First-principles data

r2SCAN predicts that tetragonal AlCuTi$_2$ in P4/mmm, no. 123 (under +3.6% shear between [001] and [110]) has a D(E) averaged from about 0.2 eV below to about 0.2 eV above E$_F$ of 0.933 states/eV per atom, a strain-induced change in total energy of 6.256 meV per atom and a shear stress of 3.595 GPa.

PBE gives tetragonal SnTiSr$_2$O$_6$ in I4/m, no. 87 (+3% strain applied along the [001] axis) (remark: doubtful) a hole effective mass m$_h$* harmonically averaged over directions of 1.637 m₀.